WAs$_{2}$ in C2/m, Ta replacing W, 16.7% Ta-doped
functional: v2-sregTM
density of states within about 0.4 eV of the Fermi energy: 0.420 states/eV per atom

Cd4Au4InSn3 in P-43m
functional: r2SCAN meta-GGA
remark: doubtful
mixing energy relative to CdAuSn and CdAuIn in the F$\bar{4}$3m structure: 0.066 meV atom⁻¹

InAlSe2 in C2/c, (001) surface, 7.4 Å film
functional: r2SCAN meta-GGA
calculated energy band gap: 1.7 eV

Sc$_{2}$ZnGa in Fm$\bar{3}$m
functional: r2SCAN-L
density of states within about 0.4 eV of the Fermi energy: 0.627 states/eV per atom

MgPdF$_{4}$ (010) in Cmmm, slab thickness = 13.3 Å
functional: MS0
calculated energy band gap: 0.0 eV

Ag$_{3}$Sn$_{2}$Sb$_{2}$ in P$\bar{1}$
functional: PET-MAD-S 1.6 (machine-learned potential)
remark: doubtful: the cells may differ in a second way, such as a distortion that only some of them made, so their differences needn't come from the stated change
cell volume per atom: 24 Å^3/atom

β-InSe in P63/mmc, Te substituting for Se, 1 in 16
functional: DFT-LDA
remark: doubtful: it includes the strain energy of another functional's geometry
substitutional energy: 0.5 eV

chalcopyrite CdGeAs$_{2}$, Be replacing Cd, site fraction 1/8
functional: GGA-PBEsol
substitutional energy: 0.1 eV

ordered Cs$_{0.5}$Li$_{0.5}$I (001) in P4/nmm, slab thickness = 10.5 Å
functional: GW (G0W0 from PBEsol)
calculated energy band gap: 5.6 eV

SrCO$_{3}$ (010) in P2$_{1}$/m, slab thickness = 5.1 Å
functional: DFT-LDA
electron affinity (EA): 2.5 eV

ordered Sn$_{0.0625}$Ge$_{0.1875}$Si$_{0.75}$ in Cm, neutral antisite Sn on the Ge sublattice (site 3 of 3), vs. pure elements, 48 atoms/cell
functional: HSE06 hybrid DFT
remark: doubtful: it includes the strain energy of another functional's geometry
E$_{f}$: 0.5 eV

2H-CuAlO2 in P63/mmc, In substituting for Cu, 1 in 8
functional: DD-RSH-CAM
remark: doubtful
calculated largest eigenvalue gap in the neighborhood of the Fermi level: 1.155 eV
calculated occupied-unoccupied gap: 1.155 eV

LaPdAs (11$\bar{2}$0) in P6$_{3}$/mmc, slab thickness = 8.7 Å
functional: r2SCAN meta-GGA
surface formation energy: 1.2 J m-2

BaVSnF$_{6}$ in P1, neutral interstitial Ba, 27-atom supercell
functional: HISS
calculated largest eigenvalue gap in the neighborhood of the Fermi level: 1.039 eV
calculated occupied-unoccupied gap: 0.653 eV
net spin magnetic moment per cell: 7 Bohr magnetons
maximum local spin moment: 2.305 Bohr magnetons

Ga$_{2}$AlP$_{3}$ in P3m1, neutral Al monovacancy (site 2 of 2), vs. pure elements, 36 atoms/cell
functional: GGA-PBEsol
E$_{f}$: 4.8 eV

CuCdGaS3 in Cm, (010) surface, 7.7 Å film
functional: r2SCAN meta-GGA
surface formation energy: 0.4 J m-2

Rb$_{2}$TiBr$_{2}$Cl$_{4}$ in I4/mmm
functional: PET-OMat-S+D3(BJ) (machine-learned potential)
Hill shear modulus: 7.27 GPa
isotropic Young's modulus in the Voigt–Reuss–Hill (VRH) scheme: 18.74 GPa
maximum phonon frequency at Γ (simulation cell): 324.8 1/cm
mixing energy relative to Rb$_{2}$TiBr$_{6}$ and Rb$_{2}$TiCl$_{6}$ in the Fm$\bar{3}$m structure: 2.499 meV atom⁻¹
Poisson's ratio (Hill): 0.289
polycrystalline P-wave velocity: 2.718 km/s

TiV$_{5}$Pd$_{2}$ in P$\bar{4}$m2, Sc replacing Ti, site fraction 1/4
functional: r2SCAN meta-GGA
substitutional energy: 0.7 eV

RuSn$_{2}$ in I4/mcm, W replacing Sn, 6.25% W-doped
functional: GGA-PBEsol
density of states within about 0.4 eV of the Fermi energy: 0.602 states/eV per atom

Sc$_{4}$Ir$_{2}$Rh (0001) in R$\bar{3}$m, slab thickness = 21.9 Å
functional: DFT-LDA
density of states within about 0.2 eV of the Fermi energy: 0.534 states/eV per atom

SrCa$_{2}$Te$_{3}$ (10$\bar{1}$0) in P$\bar{3}$m1, slab thickness = 11.8 Å
functional: r2SCAN meta-GGA
calculated direct gap E$_{g}$,dir: 1.038 eV

ordered Si$_{0.5}$Ge$_{0.5}$ in Pmma
functional: rev-vdW-DF2
calculated largest eigenvalue gap in the neighborhood of the Fermi level: 0.266 eV
calculated occupied-unoccupied gap: 0.266 eV
experimental value: Si0.5Ge0.5 (alloy, amorphous): optical gap = 1.43 eV (film, hydrogenated a-Si,Ge:H, about 50 at.% Ge, magnetron sputtered, Tauc plot)

MoVS$_{4}$, isolated sheet
functional: r2SCAN meta-GGA
lattice parameter along the a axis: 3.187 Å
unit cell dimension b: 5.536 Å
thickness excluding van der Waals radii: 3.022 Å

Cr$_{23}$C$_{6}$ in Fm$\bar{3}$m, Pb replacing Cr (4-fold site), site fraction 1/23
functional: r2SCAN meta-GGA
lattice parameter along the a axis: 10.59 Å
doped-site bond distance d$_{avg}$, averaged over the 4 nearest neighbours: 2.708 Å
change in cell volume per atom: 3.156 %

CaRh3Ge2 in P6/mmm
functional: optB88-vdW
remark: doubtful
density of states within about 0.4 eV of the Fermi energy: 0.498 states/eV per atom

Sr$_{4}$BiBr$_{5}$ in C2/m
functional: HISS+SOC
calculated direct gap E$_{g}$,dir: 1.830 eV
direction-averaged hole mass m$_{h}$ (harmonic mean): 0.512 m_e

TiRu$_{6}$Si$_{5}$ in C2/m, neutral Si monovacancy (site 3 of 3), 36-atom supercell
functional: r2SCAN meta-GGA
average outward relaxation of the first-neighbor shell around the defect: 0.048 Å
maximum displacement of a host atom from its unrelaxed position: 0.102 Å

Ba3SnTe4 in Pmm2
functional: PET-OMAD-S (machine-learned potential)
cell volume per atom: 40 Å^3/atom

BiAsS$_{3}$ (001) in Pnma, slab thickness = 6.5 Å
functional: r2SCAN+rVV10
surface formation energy: 0.3 J m-2

V6RhGa in Pm-3, neutral Ga vacancy, 32-atom cell, from the pure elements
functional: HSE06 hybrid DFT
remark: doubtful: it includes the strain energy of another functional's geometry
E$_{f}$: 4.3 eV

In$_{2}$AlGaSe$_{3}$Te in Pm
functional: rev-vdW-DF2
cell volume per atom: 29 Å^3/atom

TeOSe in P21/m, Sb substituting for Se, 1 in 8
functional: optB88-vdW
net spin magnetic moment per cell: 0.998 Bohr magnetons
maximum local spin moment: 0.246 Bohr magnetons